r2SCAN run on Sc2In2S (R-3m), neutral In vacancy, In-rich finished: ΔEf = 1.81 eV
r2SCAN+U run on inverse spinel NiFe2O4 (Imma, No. 74), V_Ni^0, Ni-rich finished: ΔEf = 4.44 eV